Computed values

CoNiSi₄ (cobalt nickel silicide) [P4/mmm], biaxially strained by +3% in the (001) plane
functional: r2SCAN meta-GGA
electronic density of states near the Fermi level (within about 0.2 eV): 0.162 states/eV per atom

Mn₆CdGaC₂ (manganese cadmium gallium carbide) [P4/mmm]
functional: DFT (PBE)
electronic density of states near the Fermi level (within about 0.2 eV): 0.821 states/eV per atom
near-EF spin polarization: -22.77 %
maximum site-projected spin moment: 2.902 μ_B

Hg₃S₂Te [I4/mmm]
functional: DFT (PBE)
electronic density of states near the Fermi level (within about 0.2 eV): 0.446 states/eV per atom

ordered Ta₀.₅Nb₀.₅C [P6̄m2], under +1.5% shear between [112̄0] and [11̄00]
functional: r2SCAN meta-GGA
electronic density of states near the Fermi level (within about 0.2 eV): 0.769 states/eV per atom
average band velocity magnitude at EF: 3.521 10⁵ m/s